Computed values

PET-OMat-S (machine-learned potential) predicts that PdCu5P (P4/mmm, #123) has a lowest zone-centre optic mode frequency (negative when imaginary) of 102.4 cm-1. MACE-MPA-0 (machine-learned potential) gives Mg5Sc3 (I4/mmm, #139) a lowest zone-centre optic mode frequency (negative when imaginary) of 114.9 cm-1. HSE06 gives TiMo5 (P-3m1) (remark: doubtful: it includes the strain energy of another functional's geometry) a formation energy per atom of -0.08 eV atom⁻¹. sX-LDA gives a freestanding sheet of GeBiSbTe4 a calculated direct band gap of 0.592 eV.